Simulation summary

At the DFT (r2SCAN) level, indium tantalate [I41md, No. 109] shows a low-frequency dielectric constant of 37.6.
According to r2SCAN+U, Ni2FeRhO6 [R3, No. 146] (remark: without LO-TO splitting) has a highest Γ-point phonon frequency of 644 cm-1.